crystal; symmetry; functional; remark; formation energy referenced to the C2 phases of Se2Te and Se2O [meV atom⁻¹]
monoclinic Se8Te3O; C2; rev-vdW-DF2; doubtful: the cell and its end members may not have kept one structure; 56.57